First-principles data

ωB97M-V//ωB97X-D3(BJ) predicts that the gas-phase dissociation InMe3(OH2)⁻ (in loosely held pieces) → InMe2(OH2)⁻ (as loosely held pieces) + CH3 (remark: not checked against measurements) has an E_diss at 0 K of 1.64 eV.
r2SCAN+rVV10//rev-vdW-DF2 gives Ir(cyclo[CCHCHCHCH]) adsorbed on Ir(111) (remark: the same calculation in rev-vdW-DF2 missed its lab check) a formation energy referenced to solid Ir and gas-phase CH4 and H2 of 6.57 eV.
r2SCAN+rVV10 gives planar-constrained hexagonal h-Al0.67Sc0.33N with 16.7% of the cations replaced by Lu (stress-free, Al24Sc16Lu8N48 SQS supercell, one configuration) a mean Bader net atomic charge on aluminum of 2.50 e, a mean Bader net atomic charge on scandium of 1.88 e, a mean Bader net atomic charge on lutetium of 1.92 e and a mean Bader net atomic charge on nitrogen of -2.20 e.
DFT-r2SCAN gives an O atom (bonded to 4 In at 2.06 to 2.64 Å) in low-density a-InGaZnO4 (ρ = 5.24 g/cm³) (melt-quench model no. 3, without defects) (remark: such values missed their lab check; a learned potential made the glass) a NQCC C_Q for ¹⁷O of 2.58 MHz and a η_Q of 0.84.
PBEsol on r2SCAN geometries gives 1/2[1-11](110) slip in Mo [No. 229] (remark: not checked against measurements) an unstable stacking fault energy γ_usf with relaxation only normal to the slip plane of 1489 mJ/m².
DFT-HSE06 gives an oxygen–zinc divacancy in B4 ZnO (charge +2, spin 1, about Cs symmetry, nucleus: Zn with 4 O at 1.94 to 2.01 Å, 2.01 Å from the atom with the most spin, mean of 2 alike, the lower in isotropic coupling's size of 2 such) a quadrupole coupling constant of ⁶⁷Zn of 17.3 MHz, a quadrupolar asymmetry parameter η_Q of 0.32, a spin density integrated over the atom's Voronoi cell of 0.005 electrons, a l = 0 projected spin population in the atom's PAW sphere of -0.005 electrons, a N_p↑ − N_p↓ in the atom's PAW sphere of -0.006 electrons and a d-orbital spin population in the atom's PAW sphere of 0.017 electrons.
r2SCAN+rVV10 gives the band of the antisymmetric Si-O stretch of O bonded to two Si (one mode per cell) at the reacting site after the step O-SiH3* + H2O → O-SiH2(OH)* + H2 (earlier: SiH3(NiPr2) binds at O-H and loses NiPr2 as HNiPr2) on OH-terminated α-cristobalite SiO2(101) with 4.9 single Si-OH groups per nm² (in-plane cell area of 1.6 nm²) (remark: such values missed their lab check in r2SCAN+rVV10; the product may have lower forms) a wave number (harmonic) of 1175 cm-1 and a harmonic wavenumber after deuteration (H → D) of 1170 cm-1.
r2SCAN-D4/SMD//B3LYP-D4 gives the aqueous cleavage of the Zn-O bond of Zn(OH)(H2O)2-OGa(OH)2(H2O) (a cluster model of an oxide of In, Ga, Zn or Sn, such as IGZO or ITO) by HF2⁻ (3 further explicit waters, etchant at 1 mol/L, a path on which the metal first binds the new group) (remark: this method missed its lab check; includes the metal's uptake of water; the metal may hold too few waters; forms with a further bridge, which can be much lower, were left out) a ΔG of the product complex vs. separated reactants (25 °C) of -23.4 kJ/mol.
DD-PBE0 on HSE06 geometries predicts that Zn on Si's site next to interstitial O in diamond cubic Si [Fd-3m] (charge -1, spin 1/2, about Cs symmetry, nucleus: Si with 4 Si at 2.35 to 2.36 Å, 7.27 Å from the atom with the most spin) (remark: the isotropic part lacks core polarization) has a Si-29 contact hyperfine constant of -32.7 MHz and a ²⁹Si anisotropic hyperfine parameter b (with A∥ = a + 2b) of -3.52 MHz.
RPBE//rev-vdW-DF2 gives the reaction Hf(N(CH3)2)2(NH2)* → Hf(N(CH3)2)(NH2)* + N(CH3)2* on Hf/N-terminated HfN(100) (remark: this method puts whole depositions too far uphill; the program warned about an electronic state) an energy of reaction with all species adsorbed separately of -0.20 eV.
RPBE//rev-vdW-DF2 predicts that NH2/t-MoSi2(112), Si-terminated surface (in-plane cell area 1.24 nm²) (remark: not checked against measurements; the surface itself rearranges; may be far too high, as forms that rebuild the surface were set aside) has a mean formation energy per adsorbate at 16.1 per nm², against NH3(g) and H2(g) of 0.40 eV.
DFT-PBEsol gives Ru self-diffusion along the Σ7 (21-30)[0001] symmetric tilt grain boundary in hcp Ru (remark: the same calculation in r2SCAN missed its lab check) an Arrhenius activation energy for diffusion along [0001], including any point-defect formation term of 2.29 eV and an Arrhenius activation energy for diffusion along [4-510], including any point-defect formation term of 3.41 eV.